With r²SCAN+U, we obtain for Sr$_{3}$Fe$_{2}$HfO$_{9}$ (P$\bar{3}$m1) a single-crystal elastic constant C11 of 295 GPa, a single-crystal elastic constant C12 of 98.1 GPa, a single-crystal elastic constant C13 of 96.7 GPa, a single-crystal elastic constant C33 of 293 GPa, a single-crystal elastic constant C44 of 94.2 GPa and a single-crystal elastic constant C14 of 4.5 GPa.

With r²SCAN, we obtain for Sr$_{2}$Pd$_{4}$InGa$_{3}$ (P$\bar{4}$m2) a single-crystal elastic constant C11 of 114 GPa, a single-crystal elastic constant C12 of 57.5 GPa, a single-crystal elastic constant C13 of 77.5 GPa, a single-crystal elastic constant C33 of 104 GPa, a single-crystal elastic constant C44 of 28.2 GPa and a single-crystal elastic constant C66 of 12.8 GPa.

Calculations on MgCo$_{5}$(P$_{2}$O$_{7}$)$_{4}$ (P$\bar{1}$) with r²SCAN+U yield a single-crystal elastic constant C45 of 6.6 GPa, a single-crystal elastic constant C46 of 0.0 GPa and a single-crystal elastic constant C56 of -0.1 GPa.

Calculations on C13H10NO2P (C2) with r²SCAN+rVV10 yield a single-crystal elastic constant C44 of 2.8 GPa, a single-crystal elastic constant C55 of 6.0 GPa, a single-crystal elastic constant C66 of 2.8 GPa, a single-crystal elastic constant C15 of 5.7 GPa, a single-crystal elastic constant C25 of 4.5 GPa and a single-crystal elastic constant C35 of -2.2 GPa.